monoclinic ordered Sn$_{0.375}$Ge$_{0.625}$ in Pm, no. 6, -0.5% biaxial strain in the (001) plane by DFT-r2SCAN -> longest distance from Sn to its first shell of neighbours 2.732 Å, strain normal to the (001) plane 0.236 %